Calculated properties

We ran DFT (PBE) on monoclinic PtFe₃ in P2/m and found that its mean distance from the Fe site to its 14 nearest neighbours is 2.740 Å.